crystal	symmetry	functional	cell length a [angstrom]	b-axis lattice constant [angstrom]	unit-cell parameter c [angstrom]	volumetric mass density [g/cm3]	mean NN distance [angstrom]	conventional-cell β [°]
AlIn2GaN4	Cm	PBE	12.37	3.360	5.868	5.889	1.993	117.9